Calculated properties

Ti3SiC2 in P63/mmc, interstitial Ta | PBEsol on r2SCAN geometries (remark: not checked against measurements; it pushes an atom of Ti off its site) | dissolution energy of Ta, referenced to bulk Ta 2.46 eV
a-La2O3, one He atom, lowest-energy site in one cell, centered 2.63 Å from the nearest atom of the pristine glass, shortest contact He–O 2.67 Å | r2SCAN+rVV10 (remark: not checked against measurements; a learned potential made the glass; a structure isn't fully relaxed) | E(host + dissolved gas) − E(host) − E(free gas) 0.09 eV | ΔZPE of dissolution 0.04 eV
AuAl2 in Fm-3m, substitutional Pt impurity at the Al site (Pt_Al) | PBEsol on r2SCAN geometries (remark: not checked against measurements) | Pt impurity formation energy, referenced to bulk Pt and bulk Al 0.55 eV
an extra Mo atom in amorphous Na2Si2O5, charge 0, mean over cells' lowest sites | r2SCAN (remark: not checked against measurements; a learned potential made the glass) | E_sol (ref. bulk Mo) 3.62 eV | solution energy relative to a free molybdenum atom -2.00 eV